Calculations on PtNiCu$_2$Al$_4$ [#25] with BLYP yield a density of states within about 0.2 eV of the Fermi level of 0.245 states/eV per atom.
With DFT-LDA, we obtain for Zr2CN [C2/m] (+3.6% biaxial strain in the (001) plane) a density of states within about 0.2 eV of the Fermi level of 0.281 states/eV per atom.
Calculations on Zn$_3$P$_2$ (zinc phosphide) [#224] (under 4 GPa) with r2SCAN meta-GGA yield a density of states within about 0.2 eV of the Fermi level of 0.083 states/eV per atom.
Calculations on PtNiCu$_3$ [#160] with WC yield a density of states within about 0.2 eV of the Fermi level of 0.757 states/eV per atom, a spin polarisation near the Fermi level of -42.32 % and a largest spin moment on one atom of 0.423 μB.
With PBE+D3(BJ), we obtain for NbMoS$_2$Se$_2$ [#187] a density of states within about 0.2 eV of the Fermi level of 0.496 states/eV per atom.
Calculations on NiAg [#166] with AM05 (remark: doubtful) yield a density of states within about 0.2 eV of the Fermi level of 1.112 states/eV per atom and a spin polarisation near the Fermi level of -59.18 %.
Calculations on Fe$_2$CoNi [#25] with DFT (PBEsol) yield a density of states within about 0.2 eV of the Fermi level of 0.926 states/eV per atom, a mean Fermi velocity of 2.612 10⁵ m/s, a spin polarisation near the Fermi level of -65.46 % and a largest spin moment on one atom of 2.655 μB.
With WC, we obtain for Ca2FeTaO6 [P4/mmm] a density of states within about 0.2 eV of the Fermi level of 0.278 states/eV per atom and a spin polarisation near the Fermi level of -50.61 %.